We ran HSE06 on F on O's site next to Y on Zr's site in monoclinic ZrO2 (space group P21/c) (charge +1, spin 1/2, on the O site with 3 Zr at a mean 2.09 Å, about C1 symmetry, nucleus: Zr with 7 O at 2.07 to 2.19 Å, 2.16 Å from the atom with the most spin) (remark: the isotropic part lacks core polarization) and found that its axial ⁹¹Zr hyperfine coupling b (A∥ = a + 2b) is -0.71 MHz.
When a C-on-O substitution adjacent to a F-on-O substitution in ordered Hf0.5Zr0.5O2 (space group Pc) (polar orthorhombic phase, Hf and Zr in alternate (001) planes, charge -2, spin 1/2, on the O site with 1 Hf and 2 Zr at a mean 2.11 Å and the O site with 2 Hf and 2 Zr at a mean 2.19 Å, about C1 symmetry, nucleus: Zr with 6 O at 2.11 to 2.43 Å and 1 F at 2.14 Å, with the most spin) is calculated with HSE06 (remark: hardly checked against measurements for such a metal; the orbital term is left out, and may be large; the isotropic part lacks core polarization), the axial ⁹¹Zr hyperfine coupling b (A∥ = a + 2b) is -12.5 MHz.